First-principles data

* Ca2SnTe3 (Immm, #71), +2% uniaxial strain along [010]: r2SCAN lattice parameter a 4.510 Å, b lattice parameter 6.513 Å, unit-cell parameter c 13.59 Å, volumetric mass density 4.841 g/cm³, mean nearest-neighbour (NN) spacing 3.193 Å, minimum first-shell coordination distance d_min of Sn 3.205 Å
* galena (PbS) (Fm-3m): HSE06 lattice parameter a 5.968 Å, volumetric mass density 7.475 g/cm³, mean nearest-neighbour (NN) spacing 2.984 Å, minimum first-shell coordination distance d_min of S 2.984 Å, largest S–ligand distance in the first coordination shell 2.984 Å; vs expt.: a = 5.92 Å (galena), density 7.6 g/cm³ (galena)
* hexagonal gadox (P-3m1, #164): PBEsol lattice parameter a 3.818 Å, unit-cell parameter c 6.595 Å, volumetric mass density 7.551 g/cm³, mean nearest-neighbour (NN) spacing 2.402 Å, mean S–neighbor distance (6 nearest neighbors) 2.879 Å; vs expt.: a = 3.848, c = 6.641 Å (powder, XRD pattern fitting), density 7.34 g/cm³
* K4GaBr5 (I4), +3% biaxial strain in the (001) plane: r2SCAN lattice parameter a 10.66 Å, unit-cell parameter c 6.536 Å, volumetric mass density 2.797 g/cm³, mean nearest-neighbour (NN) spacing 3.160 Å, minimum first-shell coordination distance d_min of Ga 2.749 Å, largest Ga–ligand distance in the first coordination shell 3.335 Å
* BaRhCoAs2 (I-4m2): r2SCAN lattice parameter a 3.950 Å, unit-cell parameter c 13.08 Å, volumetric mass density 7.306 g/cm³, mean nearest-neighbour (NN) spacing 2.588 Å
* TiNbSb (I4mm): r2SCAN lattice parameter a 3.546 Å, unit-cell parameter c 8.870 Å, volumetric mass density 7.817 g/cm³, mean nearest-neighbour (NN) spacing 2.900 Å
* Fe6BGe2 (P-62m, #189): r2SCAN lattice parameter a 6.294 Å, unit-cell parameter c 2.984 Å, volumetric mass density 7.966 g/cm³, mean nearest-neighbour (NN) spacing 2.262 Å, mean Ge–neighbor distance (9 nearest neighbors) 2.477 Å
* BiRhI6 (C2, #5): r2SCAN+D3(BJ) lattice parameter a 7.308 Å, b lattice parameter 12.66 Å, unit-cell parameter c 7.117 Å, volumetric mass density 5.739 g/cm³, mean nearest-neighbour (NN) spacing 2.743 Å, interaxial angle β in the conventional cell 109.4 degrees
* Ga3In2Bi5 (I-4m2): r2SCAN lattice parameter a 4.606 Å, unit-cell parameter c 32.63 Å, volumetric mass density 7.118 g/cm³, mean nearest-neighbour (NN) spacing 2.798 Å, minimum first-shell coordination distance d_min of Ga 2.771 Å, largest Ga–ligand distance in the first coordination shell 2.776 Å
* D022-Mn3Ga (I4/mmm, #139): r2SCAN lattice parameter a 3.817 Å, unit-cell parameter c 7.312 Å, volumetric mass density 7.313 g/cm³, mean nearest-neighbour (NN) spacing 2.643 Å, minimum first-shell coordination distance d_min of Ga 2.643 Å, largest Ga–ligand distance in the first coordination shell 2.699 Å; vs expt.: a = 3.91, c = 7.113 Å (D0_22, polycrystal, annealed at 400 C, XRD Rietveld refinement), density 7184 kg/m³ (tetragonal, 300 K, from X-ray cell)
* ordered Mg0.5Zn0.5S0.75Se0.25 (Pm, #6), +0.8% uniaxial strain along [010]: r2SCAN lattice parameter a 6.440 Å, b lattice parameter 3.992 Å, unit-cell parameter c 6.844 Å, volumetric mass density 3.346 g/cm³, mean nearest-neighbour (NN) spacing 2.380 Å, minimum first-shell coordination distance d_min of Se 2.449 Å
* molybdenum(IV) telluride (MoTe2) (P-6m2, #187): r2SCAN+rVV10 lattice parameter a 3.537 Å, unit-cell parameter c 7.832 Å, volumetric mass density 6.872 g/cm³, mean nearest-neighbour (NN) spacing 2.720 Å; vs expt.: MoTe2 (P63/mmc): density 7.7 g/cm³